Crystal; Space group; Case; Method; Remark; Result
Al; Fm-3m, #225; intrinsic SF on (111), under 3% compressive strain along the plane's normal, counting the work against that constant stress; PBEsol on r²SCAN geometries; not checked against measurements; fault energy per unit area 155 mJ/m²
the intrinsic stacking fault on (111) in a random fcc Cu0.917Ti0.083 alloy; -; without segregation; PBEsol on r²SCAN geometries; the same calculation in r2SCAN missed its lab check; SFE 31.0 mJ/m²
SZn; F-43m, #216; coherent (111) twin boundary, a rotation twin, under 2% compressive biaxial strain in the plane; PBEsol on r²SCAN geometries; not checked against measurements; fault energy per unit area 2.7 mJ/m²
CdSe; P6_3mc, #186; I_2 stacking fault on (0001); HSE06 on r²SCAN geometries; -; fault energy per unit area 1.0 mJ/m²
ZnTe; F-43m; antiphase boundary on (110), after sliding sideways from the ideal structure, under 2% tensile biaxial strain in the plane; LDA on r²SCAN geometries; not checked against measurements; fault energy per unit area 1067 mJ/m²
AlAs; F-43m, #216; coherent (111) twin boundary, a rotation twin, with 2×10²⁰ free holes per cm³; HSE06 on r²SCAN geometries; "not checked against measurements; the cell has little or no gap"; fault energy per unit area 9.6 mJ/m²
InN; P6_3mc, #186; inversion boundary (IDB* model) with (10-10) boundary plane; PBEsol on r²SCAN geometries; not checked against measurements; fault energy per unit area 207 mJ/m²
AlN; P6_3mc, #186; I1-type BSF on (0001); LDA on r²SCAN geometries; not checked against measurements; fault energy per unit area 99.9 mJ/m²